formula	symmetry	method	remark	result
ZnGa2TeS3	P1	r²SCAN	signs depend on the cell's orientation	second-order NLO tensor element d31 3.22 pm/V; second-order NLO tensor element d23 3.08 pm/V; second-order NLO tensor element d33 -2.82 pm/V; second-order NLO tensor element d12 -0.48 pm/V
InZn2PN4	Pmn2_1, orthorhombic	r²SCAN	signs depend on the cell's orientation	second-order NLO tensor element d33 7.86 pm/V; second-order NLO tensor element d31 -4.43 pm/V; second-order NLO tensor element d32 -1.20 pm/V